DFT results

C54 titanium disilicide (space group Fddd, no. 70), He hopping between interstitial positions, path: the lowest for long-range travel | PBEsol (remark: a rival form or path lies close; not checked against measurements) | ΔP_min, lowest principal value of the transition-state elastic dipole tensor less the orientational average of the ground-state one (P > 0 for expansion): -3.7 eV | ΔP2 (ΔP1 ≤ ΔP2 ≤ ΔP3), principal values of the saddle-point elastic dipole minus the orientation-averaged ground-state dipole, positive = expansive: 1.9 eV | maximum eigenvalue of the elastic dipole difference P_saddle − ⟨Pgs⟩, with ⟨ ⟩ the average over orientations (positive = expansive): 4.7 eV
Cs + Hf system (two neutral atoms in free space), lowest electronic state found, relative to the separated-atom limit | scalar-relativistic LDA (remark: not checked against measurements; lacks spin-orbit coupling, which matters here) | two-body interaction energy at 1.2 Å separation: 134.0 eV | two-body interaction energy at 1.3 Å separation: 91.42 eV | two-body interaction energy at 1.4 Å separation: 62.37 eV | two-body interaction energy at 1.5 Å separation: 42.51 eV | two-body interaction energy at 1.6 Å separation: 29.11 eV | two-body interaction energy at 1.8 Å separation: 13.30 eV
reaction TiHCpCl2* + H* → TiCpCl2* + H2* on Al-terminated γ-TiAl(110) | rev-vdW-DF2 (remark: this method puts whole depositions too far uphill) | reaction energy relative to isolated adsorbed species, without coadsorbate interactions: 0.83 eV
amorphous indium zinc oxide with an atomic In:Zn ratio of 1:1, Zn atom (bonded to 4 O; 3.55 Å from the defect) at interstitial H (charge -1; as a hydroxyl; nearest metals Zn at 2.4 Å, Zn at 2.5 Å, In at 2.5 Å, In at 2.6 Å and In at 2.7 Å) | LAK on r²SCAN geometries (remark: such values missed their lab check; a learned potential made the glass; it may ionize in a larger cell; metals trap two of the electrons, and in HSE06 such forms are almost never as stable as charge +1; includes a lasting rearrangement of the glass) | ⁶⁷Zn quadrupole coupling constant (C_Q): 25.7 MHz
bare Ru(0001), reaction Hf(NEtMe)4 → Hf(NEtMe)3* + NEtMe* (Hf(NEtMe)4 = tetrakis(ethylmethylamido)hafnium) at a full inhibitor layer of ethanol (bound by EtOH → C2H5O* + ½ H2; 5.7 per nm²), 1.57 nm² cell | r²SCAN+rVV10 (remark: an unconfirmed saddle; the inhibitors move aside, over an unknown barrier) | Bader net atomic charge of the reacting Ru at the saddle point: 0.06 e | Bader net atomic charge of the reacting Hf at the saddle point: 2.51 e | Bader net atomic charge of the reacting N at the saddle point: -1.13 e
α-quartz silicon(IV) oxide (space group P3₂21, no. 154), C_O-Sn_Si pair, charge -1, C1 symmetry, local vibrational mode: the only one, mainly a stretch of Si-C, in a phonon gap | r2SCAN | KE(defect C)/KE(mode): 0.67 | mode KE fraction on one Si (1.78 Å from defect C): 0.23 | vibration angle of the defect's C atom with respect to the c-axis: 66 °
Ge₂Ni₂Y (space group I4/mmm, no. 139), monocrystalline with (111) top facet, current flow in the plane of that facet and normal to [11̄0], zero surface specularity | r²SCAN + a Boltzmann size-effect model (remark: not checked against measurements; its bulk resistivity comes from a calculation that missed its lab check) | square-wire resistivity at 295 K and 5 nm linewidth: 31.9 μΩ cm | square-wire resistivity at 295 K and 10 nm linewidth: 23.9 μΩ cm | square-wire resistivity at 295 K and 20 nm linewidth: 19.9 μΩ cm
Mn + Xe system (two neutral atoms in free space), lowest electronic state found, relative to the separated-atom limit | scalar-relativistic Hartree-Fock (remark: not checked against measurements) | two-body interaction energy at 0.3 Å separation: 8430.9 eV | two-body interaction energy at 0.35 Å separation: 5709.8 eV | two-body interaction energy at 0.4 Å separation: 4017.6 eV | two-body interaction energy at 0.45 Å separation: 2899.1 eV | two-body interaction energy at 0.5 Å separation: 2091.3 eV | two-body interaction energy at 0.6 Å separation: 1133.5 eV
theta-aluminum(III) oxide, Mg_Al-Hᵢ pair, most stable configuration of each charge state | r2SCAN (remark: the pair may not be bound; not checked against measurements) | (0/−2) thermodynamic transition level above the valence band edge: 4.08 eV | dε(0/-2)/dP, referenced to the VBM: 15 meV/GPa | pressure coefficient of the energy separation from the (0/-2) level up to the CBM: 30 meV/GPa
Mo(CH₃)Cl₃(a) → MoCl₃(a) + CH₃(a) on the molybdenum (110) surface | RPBE//rev-vdW-DF2 (remark: a bond is so stretched that an adsorbate may be little more than its pieces; further bonds break past the saddle) | intrinsic activation energy of the surface step, from the adsorbed reactant: 0.25 eV
conversion of adsorbed Si₂H₆ to 2 SiH₃ adsorbates on the (210) surface of TiSi (Si-terminated, axis order b < c < a) | rev-vdW-DF2 (remark: this method missed its lab check) | transition-state level on the energy profile, with the gas-phase reactant as zero: -1.39 eV
CoSi₂(111) (bare, Si-Co-Si termination), surface Si atom (bonded to 3 Co and 2 Si, and to N of the adsorbate; level with the adsorbate-free surface's top heavy atom; one of 2 alike) beside reacted Sn(NMe2)4 (split into C6H18N3Sn (on Co and Si) and C2H6N (on Si)), coverage = 0.91/nm2 | RPBE ΔSCF on r²SCAN+rVV10 geometries (remark: its lab check passed, but had no case like this; other products may be lower) | Si 2p3/2 XPS peak position on a Fermi-referenced binding-energy scale calibrated with one measured line: 99.51 eV | EB(Si 2p3/2) − EB(substrate Si 2p3/2): 0.02 eV